Calculations on LiCd2InSe4 (Pmn21) (temperature: 300, carriers: holes, doping: 19) with DFT (r2SCAN) yield an AMSET hole mobility along the second-best axis at room temperature of 13 cm²/(V s), a Fröhlich scattering fraction for holes in the impurity-free crystal at room temperature of 96 %, a polar optical phonon scattering rate of holes in the pure crystal at room temperature of 117.7 per ps, an AMSET carrier mobility at a p-type doping level of 10¹⁹ cm⁻³ and T = 300 K of 20 cm²/(V s), a σ (p = 10¹⁹ cm⁻³, 300 K, AMSET) of 32 S/cm and an AMSET best-axis power factor S²σ at optimal hole doping at room temperature of 13.6 μW/(cm K²).